Simulation summary

When Ga substituting for Ge (site 3 of 7) in Ge7C [Pm] (1 in 28) is calculated with SevenNet-l3i5 (machine-learned potential), the substitution energy E_sub is -0.15 eV.